Ac2SiI2 in P-3m1, No. 164 / TASK (remark: doubtful) / hole mass (harmonic mean over directions): 0.809 m_e
Ag2MgGeS4 in I-42m, No. 121 / PBEsol / mean electron mass: 0.16 electron masses
CrCu3 in I4/mmm, No. 139 / r2SCAN / net moment: 0.00 μB per atom
Ni2PdSn2 in P3m1, No. 156, under biaxial strain of +0.5% in the (0001) plane / MVS / computed band gap: 0.00 eV